{"formula": "wurtzite-structure Al0.75Sc0.25N containing 2.08 at.% zinc and 2.08 at.% hafnium relative to total cations", "case": "0 GPa, one Al34Sc12HfZnN48 quasirandom supercell, lowest of the unconstrained ferroelectric switching paths found, 48 formula units", "xc": "r²SCAN", "remark": "not checked against measurements", "activation barrier for ferroelectric switching [meV per formula unit]": 68.1}
{"formula": "polar orthorhombic Hf0.75Zr0.25O2 (space group 29) with a cation-site Si fraction of 3.12%", "case": "unstressed, one Hf23Zr8SiO64 SQS, uniform polarization inversion, polar → tetragonal → reversed polar", "xc": "GGA-PBEsol", "remark": "not checked against measurements; the tetragonal structure is distorted", "activation barrier for ferroelectric switching [meV per formula unit]": 36.0, "ΔE between final and initial polarization states, E_final − E_initial, with dopants kept on their original sites [meV per formula unit]": -1.7, "spontaneous polarization P_s (half the switched charge along c) [μC/cm²]": 49.1}
{"formula": "Si/Ti co-substituted Pca2₁ ZrO2 (Si on 3.12% of cation sites, Ti on 3.12% of cation sites)", "case": "0 GPa, one Zr30SiTiO64 quasirandom supercell, lowest of the unconstrained ferroelectric switching paths found, 32 formula units", "xc": "HSE06 on r2SCAN+rVV10 geometries", "remark": "not checked against measurements; the polar phase is strongly distorted", "activation barrier for ferroelectric switching [meV per formula unit]": 0.8}
{"formula": "polar orthorhombic HfO2 (space group 29) with a cation-site Ti fraction of 12.5%", "case": "(111) film under 0% biaxial strain, one quasirandom Hf28Ti4O64 supercell, lowest of the unconstrained polarization-reversal paths found, 32 f.u. reversed", "xc": "LDA", "remark": "not checked against measurements; the saddle is unconfirmed", "activation barrier for ferroelectric switching [meV per formula unit]": 49.7}
{"formula": "polar orthorhombic (Pca21) HfO2 with Sr on 6.25% of the cation sites and compensating vacancies on 3.12% of the O sites", "case": "film orientation (001), biaxial strain -2%, one Hf30Sr2O62 SQS, switching path: uniform, via tetragonal", "xc": "r²SCAN", "remark": "not checked against measurements; the tetragonal structure is distorted", "activation barrier for ferroelectric switching [meV per formula unit]": 78.5, "ΔE between final and initial polarization states, E_final − E_initial, with dopants kept on their original sites [meV per formula unit]": 76.4, "spontaneous polarization P_s (half the switched charge along c) [μC/cm²]": 45.1}
{"formula": "polar orthorhombic (Pca21) ZrO2 with Ga on 6.25% of the cation sites and compensating vacancies on 1.56% of the O sites", "case": "(001) film under -3% biaxial strain, one quasirandom Zr30Ga2O63 supercell, lowest of the unconstrained polarization-reversal paths found, 32 f.u. reversed", "xc": "HSE06 on r2SCAN+rVV10 geometries", "remark": "not checked against measurements; the path passes a structure below both polar states", "activation barrier for ferroelectric switching [meV per formula unit]": 32.7}
{"formula": "polar orthorhombic (Pca21) ZrO2 with Zn on 3.12% of the cation sites and compensating vacancies on 1.56% of the O sites", "case": "(111) film, -2% biaxial strain, Zr31ZnO63 SQS cell, homogeneous polarization switching via Pbcm with O crossing the cation planes", "xc": "r2SCAN+rVV10", "remark": "not checked against measurements", "activation barrier for ferroelectric switching [meV per formula unit]": 108.7, "ΔE between final and initial polarization states, E_final − E_initial, with dopants kept on their original sites [meV per formula unit]": -0.2, "spontaneous polarization P_s (half the switched charge along c) [μC/cm²]": 63.8, "out-of-plane component of the spontaneous polarization (P_s) [μC/cm²]": 38.1}
{"formula": "Sc/V co-substituted Pca2₁ Hf0.5Zr0.5O2 (Sc on 9.38% of cation sites, V on 9.38% of cation sites)", "case": "unstressed, one Hf13Zr13Sc3V3O64 SQS, uniform polarization inversion, polar → tetragonal → reversed polar", "xc": "LDA", "remark": "not checked against measurements", "activation barrier for ferroelectric switching [meV per formula unit]": 37.5, "ΔE between final and initial polarization states, E_final − E_initial, with dopants kept on their original sites [meV per formula unit]": 3.5, "spontaneous polarization P_s (half the switched charge along c) [μC/cm²]": 49.9}